With r²SCAN, we obtain for GaRu2Ca2 [Immm, No. 71] a second-order elastic constant C44 of 30.3 GPa, a second-order elastic constant C55 of 30.3 GPa and a second-order elastic constant C66 of 48.7 GPa.